{"compound": "RbLi3S2", "space_group": "C2/m", "system": "+2.25% biaxial strain in the (100) plane, other dimensions held", "method": "PBEsol", "strain energy Es [meV atom⁻¹]": 3.104, "average in-plane stress (tensile positive) [GPa]": 1.251}
{"compound": "Cd3Zn2Te5", "space_group": "#8", "system": "ε_biax = +1.6% in the (100) plane", "method": "r2SCAN", "strain energy Es [meV atom⁻¹]": 3.321, "average in-plane stress (tensile positive) [GPa]": 1.107}
{"compound": "HfSiO4", "space_group": "#65", "system": "ε_biax = +2.4% in the (010) plane", "method": "r2SCAN", "remark": "doubtful: two programs disagree under PBEsol", "strain energy Es [meV atom⁻¹]": 27.21}
{"compound": "Ca3GeO5", "space_group": "#215", "system": "ε_biax = -1.5% in the (001) plane", "method": "r2SCAN", "strain energy Es [meV atom⁻¹]": 2.184, "average in-plane stress (tensile positive) [GPa]": -1.492}
{"compound": "wurtzite GeC", "space_group": "P63mc", "system": "-1.5% biaxial strain in the (0001) plane", "method": "GFN1-xTB (tight binding)", "strain energy Es [meV atom⁻¹]": 7.072, "average in-plane stress (tensile positive) [GPa]": -6.227}
{"compound": "HfTiNi2Si2", "space_group": "#38", "system": "+3% equibiaxial strain in (001), other strain components zero", "method": "SevenNet-l3i5 (machine-learned potential)", "remark": "doubtful: it relaxed to a cell whose proportions differ from the given one's by over 8%", "strain energy Es [meV atom⁻¹]": 27.42, "average in-plane stress (tensile positive) [GPa]": 9.555}
{"compound": "Sc6AsN5", "space_group": "#157", "system": "ε_biax = +0.5% in the (0001) plane", "method": "PBEsol", "strain energy Es [meV atom⁻¹]": 0.209, "average in-plane stress (tensile positive) [GPa]": 0.434}
{"compound": "GaAl5P5As", "space_group": "#156", "system": "-3.6% equibiaxial strain in (0001), other strain components zero", "method": "GFN1-xTB (tight binding)", "strain energy Es [meV atom⁻¹]": 33.33, "average in-plane stress (tensile positive) [GPa]": -7.477}
{"compound": "CsKIn2F6", "space_group": "#146", "system": "ε_biax = +2.4% in the (10-10) plane", "method": "CHGNet 0.3.0+D3(BJ) (machine-learned potential)", "strain energy Es [meV atom⁻¹]": -1.987, "average in-plane stress (tensile positive) [GPa]": 0.363}
{"compound": "CdHg4SeTe4", "space_group": "Imm2", "system": "-3% biaxial strain in the (001) plane", "method": "r2SCANh", "strain energy Es [meV atom⁻¹]": 8.135, "average in-plane stress (tensile positive) [GPa]": -1.312}
{"compound": "WRuCu", "space_group": "#107", "system": "ε_biax = -1% in the (110) plane", "method": "MACE-MPA-0 (machine-learned potential)", "strain energy Es [meV atom⁻¹]": 4.648, "average in-plane stress (tensile positive) [GPa]": -5.594}
{"compound": "ZnRhSi2", "space_group": "#129", "system": "uniaxial strain ε = +4.5% along [010]", "method": "PET-OMAD-S (machine-learned potential)", "strain energy Es [meV atom⁻¹]": 1.732, "longitudinal stress in uniaxial tension (+) or compression (−) [GPa]": 1.967}